Simulation summary

Q: What does r2SCAN+rVV10 with HSE06 band edges give for a GdScO3(001)/LaScO3(100) stack (remark: 4f levels left out)?
A: The valence offset (film less substrate) is 0.0728 eV and the conduction offset (film less substrate) is 0.516 eV.

Q: What does r2SCAN+rVV10 give for W(110) on ZnGa2O4(001) (spinel structure)?
A: The spacing is 1.89 Å.

Task: estimate the r2SCAN+rVV10 result for Co2Si(100) on top of B(01-12) (remark: this method failed a lab check: work of separation).
Answer: work of separation 5.36 J/m²

Q: What does r2SCAN+rVV10 with HSE06 band edges give for a Ca2SiO4(100)/TlErS2(0001) stack (remark: 4f levels left out)?
A: The valence offset (film less substrate) is -2.54 eV and the conduction offset (film less substrate) is 1.58 eV.